Simulation summary

dried a-SiO2 with strained, exposed Si atoms and 1.4 free OH groups per nm², O atom (bonded to Ru; one of 3 alike) of intact adsorbed RuO4, surface coverage 0.69 nm⁻² by r2SCAN on r2SCAN+rVV10 geometries (remark: one small patch, and a learned potential made the glass; the surface is metastable, as it has a lower form) -> range of the initial-state O 1s shifts over the like atoms (highest less lowest) 0.15 eV